Calculated properties

r2SCAN+SOC run on tetragonal Cu4 Mg3 Sn1 in I4/mmm, tetragonal, lattice fixed to that of Mg₃Cu₄Al finished: mean density of states in a window of roughly ±0.2 eV centred on EF = 0.234 states/eV per atom
r2SCAN+rVV10 run on anti-CdI2-type CTa₂ finished: mean density of states in a window of roughly ±0.2 eV centred on EF = 0.224 states/eV per atom, mean Fermi velocity ⟨vF⟩ = 5.014 10⁵ m/s